HSE06 run on an O vacancy with added 2 F near the interface of amorphous HfO2 on amorphous In3GaZn2O8, 0.0 Å into the amorphous HfO2 from interface 2 (remark: one site in one model; includes a wider rearrangement of the stack; a lower structure may be missing; not checked against measurements) finished: interstitial-F binding energy (positive if bound) relative to 2 separate F_i 5.7 Å into amorphous HfO₂, Fermi energy at the a-In₃GaZn₂O₈ VBM = -2.21 eV, Eb (positive = bound) vs. 2 isolated interstitial F atoms 5.7 Å into a-HfO₂, EF at midgap of a-In₃GaZn₂O₈ = 1.04 eV, binding energy relative to 2 separated F interstitials 5.7 Å deep in amorphous HfO₂ (positive for binding), with the Fermi level at the a-In₃GaZn₂O₈ CBM = 1.21 eV